- substrate-free 1L h-BN with one adsorbed Zr atom: DFT-HSE06 (remark: not checked against measurements) neutral formation energy referenced to hcp Zr 5.01 eV